α-cristobalite SiO2(101) with 4.9 single silanols per nm², Cl atom (in Cl2HHfS; bonded to Hf; one of 2 alike) of the adsorbed product of the step O-HfCl3* + H2S → O-HfCl2(SH)* + HCl (earlier: HfCl4 binds at O-H and loses Cl as HCl), coverage 0.61 per nm² by PBEsol ΔSCF on r2SCAN+rVV10 geometries (remark: not checked against measurements; the product may have lower forms) => Cl 2p3/2 core-level shift with respect to Hf-bound Cl in gaseous HfCl4 -1.47 eV
bare Rh(111), Cl atom (bonded to B, and to Rh of the surface; one of 3 alike) of intact adsorbed BCl3, coverage 1.01 per nm² by PBEsol ΔSCF on r2SCAN+rVV10 geometries (remark: not checked against measurements; at best metastable, as a reacted form is lower) => Cl 2p3/2 binding energy plus the adsorbate-free surface's work function minus the 2p3/2 binding energy of Cl bonded to B in gaseous BCl3 -2.52 eV
Ru(0001) with a quarter monolayer of atomic oxygen adsorbed at hcp hollows in a (2×2) arrangement, Cl atom (bonded to Ru of the surface; one of 3 alike) of reacted InCl3 (split into In (on Ru) and 3 × Cl (on Ru)), areal coverage of 0.99 per square nanometer by RPBE ΔSCF on r2SCAN+rVV10 geometries (remark: not checked against measurements; other products may be lower) => Cl 2p3/2 binding energy plus the adsorbate-free surface's work function minus the 2p3/2 binding energy of Cl bonded to In in gaseous InCl3 -3.44 eV
silicon (100) surface in the 2×1 reconstruction with one fluorine atom bonded to each dimer atom, Cl atom (bonded to Si of the surface) of reacted AlCl3 (split into AlCl2F (with F from the slab, on F) and Cl (on Si)), areal coverage of 0.85 per square nanometer by r2SCAN ΔSCF on r2SCAN+rVV10 geometries (remark: not checked against measurements; other products may be lower) => Cl 2p3/2 core-level shift with respect to Al-bound Cl in gaseous AlCl3 -1.00 eV, Cl 2p3/2 initial-state shift vs. Al-bound Cl in AlCl3(g) 1.32 eV, Cl 2p3/2 final-state shift (screening part only) vs. Al-bonded Cl in AlCl3(g) -2.32 eV
pristine TiN (100) facet, Cl atom (bonded to Si, and to Ti of the surface; Cl-Si 2.39 Å, Cl-surface Ti 2.50 Å; one of 2 alike) of intact adsorbed Si(nPr)Cl3, areal coverage of 0.86 per square nanometer by RPBE ΔSCF on r2SCAN+rVV10 geometries (remark: not checked against measurements; at best metastable, as a reacted form is lower; a bond of the surface opens) => core-level Cl 2p3/2 binding-energy shift (relative to Cl bonded to Si in gaseous Si(nPr)Cl3, after adding the adsorbate-free surface's work function) -4.06 eV
hydroxylated (0001) surface of α-Al2O3 with a bridging OH density of 15.3 nm⁻², Cl atom (in Cl2Zr; bonded to Zr) of the adsorbed product of the step O-H* + O-ZrCl3* → (O)2ZrCl2* + HCl (earlier: ZrCl4 binds at O-H and loses Cl as HCl), areal coverage of 0.73 per square nanometer by PBEsol ΔSCF on r2SCAN+rVV10 geometries (remark: not checked against measurements; the product may have lower forms) => Cl 2p3/2 core-level shift with respect to Zr-bound Cl in gaseous ZrCl4 -3.73 eV
pristine (-111) facet of m-HfO2, Cl atom (in Cl4Si2; bonded to Si, and to Hf of the surface; one of 2 alike) of reacted Si2Cl6 (split into Cl4Si2 (on Hf and O) and 2 × Cl (on Hf)), areal coverage of 0.76 per square nanometer by r2SCAN ΔSCF on r2SCAN+rVV10 geometries (remark: not checked against measurements; other products may be lower) => Cl 2p3/2 core-level shift with respect to Si-bound Cl in gaseous Si2Cl6 -0.67 eV, Cl 2p3/2 initial-state shift vs. Si-bound Cl in Si2Cl6(g) 0.48 eV, Cl 2p3/2 final-state shift (screening part only) vs. Si-bonded Cl in Si2Cl6(g) -1.15 eV
Mo(110), with half a layer of O in threefold hollows (2×1), Cl atom (in BCl2; bonded to B, and to Mo of the surface) of reacted BCl3 (split into BCl2 (on Mo and O) and Cl (on Mo)), coverage 0.89 per nm² by r2SCAN ΔSCF on r2SCAN+rVV10 geometries (remark: not checked against measurements; other products may be lower) => Cl 2p3/2 binding energy plus the adsorbate-free surface's work function minus the 2p3/2 binding energy of Cl bonded to B in gaseous BCl3 -1.55 eV, initial-state contribution to the Cl 2p3/2 core-level shift relative to Cl bonded to B in gas-phase BCl3, with the work function of the adsorbate-free surface added 1.06 eV, final-state relaxation contribution to the Cl 2p3/2 chemical shift from chlorine bonded to boron in the free BCl3 molecule, vacuum-referenced by adding the adsorbate-free surface's work function -2.61 eV